Simulation summary

According to LAK ΔSCF on r2SCAN geometries, an O atom (neighbours Zn at 1.87 Å (which has 4 O), Ga at 1.90 Å (3 O), In at 2.04 Å (5 O); 3.27 Å from the defect) at an O vacancy (charge 0; the missing O was bonded to 2 Ga and 1 Zn; nearest metals Zn at 1.6 Å, Ga at 1.7 Å, Ga at 2.3 Å, Ga at 2.8 Å and Zn at 3.7 Å) in a-InGaZnO (In:Ga:Zn = 1:2:1) (remark: not checked against measurements; a learned potential made the glass) has an O 1s binding energy relative to the average for oxygen in the defect-free film of -0.25 eV. According to B3LYP-D4/C-PCM, Ge–Si bond cleavage in Ge(OH)<sub>3</sub>-SiH<sub>3</sub> (SiGe cluster model) by OH⁻ and N(CH<sub>3</sub>)<sub>4</sub>⁺ in aqueous solution (associative mechanism, 3 additional explicit waters, preformed etchant complex at 1 mol/L) (remark: this method missed its lab check; ωB97M-V's barriers for Ge and SiGe are far above those from measured etch rates) has an increase in Gibbs energy at 25 °C across the pair of points setting the barrier in ωB97M-V of 101.4 kJ/mol. At the LAK on r2SCAN geometries level, an O atom (bonded to 3 Ga; 3.67 Å from the defect) at interstitial H (charge -1; as H on metal; nearest metals Ga at 1.6 Å, Zn at 1.8 Å, Ga at 3.0 Å, Ga at 3.1 Å and Ga at 3.2 Å) in amorphous Ga-Zn oxide (Ga:Zn = 2:1) (remark: such values missed their lab check; a learned potential made the glass; usually not the lowest form at this charge; includes a lasting rearrangement of the glass) shows a C_Q(¹⁷O) of 5.86 MHz. At the r2SCAN ΔSCF on r2SCAN+rVV10 geometries level, a surface Al atom (bonded to 3 N, and to N of the adsorbate; 1.6 Å below the adsorbate-free surface's top heavy atom) beside intact adsorbed SiMe3(NMe2) on AlN(0001) slab with three F adatoms per four first-layer Al atoms (adsorbate coverage of 1.00 per nm²) (remark: its lab check passed, but had no case like this; the slab has an unscreened polarization field; the slab's own field lowers the top's lines by roughly 0.55 eV against the substrate's; a bond of the surface opens) shows an Al 2p3/2 binding energy shift relative to the substrate peak of 0.38 eV and an Al 2p3/2 XPS shift due to initial-state effects, measured from the substrate's own peak of 0.34 eV. According to rev-vdW-DF2, AlI<sub>3</sub> adsorbed on Al-terminated Al<sub>3</sub>Ti(110) precovered with 10.0 Cl per nm² (A = 1.4 nm²) (remark: this method missed its lab check on clean surfaces; the surface itself rearranges; the layer has a lower arrangement that the search missed; may include a further rebuilding of the surface) has an adsorption energy (negative values indicate binding) of -0.89 eV. At the RPBE//rev-vdW-DF2 level, CH3 adsorbed on Al/Co-terminated CoAl(110) precovered with 3.3 CH2CHCH2 per nm² (0.91 nm² cell) (remark: the same calculation in rev-vdW-DF2 missed its lab check on clean surfaces) shows an adsorption energy (negative values indicate binding) of -1.60 eV and an E<sub>ads</sub> − E<sub>ads</sub>(clean surface), positive if weaker of 0.09 eV. According to DD-r2SCAN, an O interstitial next to S incorporated on the O sublattice in alpha-quartz O<sub>2</sub>Si in P3<sub>2</sub>21, #154 (ground-state structure at each charge state q) (remark: not checked against measurements) has an Ω<sub>rel</sub> for q = +1 with E<sub>F</sub> at the valence-band maximum of 35.4 Å3 and a defect relaxation volume in charge state +1 at E<sub>F</sub> = E<sub>CBM</sub> of 56.1 Å3. At the HSE level, interstitial F next to a substitutional S dopant in diamond-cubic Ge (spin state with total moment 1 μB for defect charge 0 and 0 μB for defect charge -1) (remark: one charge is never the lowest (negative U); it has rearranged away from the named sites) shows a total mass-weighted distortion ΔQ (0/-1) of 7.00 amu^½ Å and a maximum atomic displacement between charge states 0 and -1 of 0.85 angstrom.